Computed values

HSE06 gives cobalt incorporated on the silicon sublattice (Co$_{Si}$) in GeSi$_{3}$ (No. 115) (chemically ordered alloy, 1c position with a first shell of 4 Si at a mean radius of 2.36 Å) a minimum Co–Si interatomic distance in charge state +1 of 2.34 Å, an off-centre displacement of the Co atom at charge +1 of 0.06 Å, a minimum Co–Si interatomic distance in charge state 0 of 2.31 Å, an off-centre displacement of the Co atom at charge 0 of 0.03 Å, a minimum Co–Si interatomic distance in charge state -1 of 2.32 Å and an off-centre displacement of the Co atom at charge -1 of 0.02 Å.
HSE06 predicts that interstitial Co in zinc-blende GeSi (F-43m) (remark: this charge state isn't settled) has a minimum Co–Si interatomic distance in charge state +1 of 2.42 Å.